{"compound": "Tl2Zn3N2Te", "space_group": "P6/mmm", "method": "MACE-MPA-0 (machine-learned potential)", "volume [Å³/atom]": 25.3}
{"compound": "Li5AgTe3", "space_group": "P-62m", "method": "DFT (PBEsol)", "volume [Å³/atom]": 24.8}